Computed values

hybrid DFT (HSE06) run on Mg3In2GaAs3Se3 (P3m1) finished: net magnetic moment μ = 0.00 μB/atom
r2SCAN+rVV10 run on Rb4Pd (Pmmn) finished: net magnetic moment μ = 0.00 μB/atom
r2SCAN+U run on Sr6PbFe4O10Cl6 (P4/mmm) finished: net magnetic moment μ = 0.00 μB/atom
hybrid DFT (HSE06) run on B18O21N4 (R32) finished: net magnetic moment μ = 0.00 μB/atom
r2SCAN+rVV10 run on La4Mg2N4S (P-3m1) finished: net magnetic moment μ = 0.00 μB/atom
hybrid DFT (HSE06) run on Bi2ZnO2F4 (P2_1/c) finished: net magnetic moment μ = 0.00 μB/atom
hybrid DFT (HSE06) run on PtSe (P4_2/m) finished: net magnetic moment μ = 0.00 μB/atom
DFT (r2SCAN) run on CdZnSiSe4 (I-4) finished: net magnetic moment μ = 0.00 μB/atom
r2SCAN+rVV10 run on IrPSe (P2_13) finished: net magnetic moment μ = 0.00 μB/atom
DFT (r2SCAN) run on Sc2Mo3Ni (R-3m) finished: net magnetic moment μ = 0.00 μB/atom
DFT (r2SCAN) run on Pd5Cu2In2 (Cmcm) finished: net magnetic moment μ = 0.00 μB/atom
DFT (r2SCAN) run on Ti3Zn4Al5 (Pmmm) finished: net magnetic moment μ = 0.00 μB/atom
r2SCANh run on Cs2LuGaO4 (P1) finished: net magnetic moment μ = 0.00 μB/atom
hybrid DFT (HSE06) run on SnBi (R3m) finished: net magnetic moment μ = 0.00 μB/atom
DFT (r2SCAN) run on Nd2BeBO2 (Immm) (remark: 4f moments left out) finished: net magnetic moment μ = 0.00 μB/atom
r2SCAN+rVV10 run on LiMg3Pd2AgSn3 (P3m1) finished: net magnetic moment μ = 0.00 μB/atom
r2SCAN+U run on LuCu2O4 (C2/c) finished: net magnetic moment μ = 0.00 μB/atom
DFT (r2SCAN) run on rhombohedral chromium(III) sulfide (remark: the magnetic order is undecided) finished: net magnetic moment μ = 0.00 μB/atom
DFT (r2SCAN) run on BaCaMgWN4 (P2_1/m) finished: net magnetic moment μ = 0.00 μB/atom
r2SCAN+rVV10 run on MgZnGe2As4 (I-4) finished: net magnetic moment μ = 0.00 μB/atom
r2SCAN+rVV10 run on HgSn2Se3 (R3m) finished: net magnetic moment μ = 0.00 μB/atom
r2SCAN+U run on Ti2V4O9 (P-3c1) finished: net magnetic moment μ = 0.00 μB/atom
r2SCAN+U run on Cr4Ti5GeO18 (P-1) finished: net magnetic moment μ = 0.00 μB/atom
DFT (r2SCAN) run on Lu2ScAl5O12 (I4_1/acd) finished: net magnetic moment μ = 0.00 μB/atom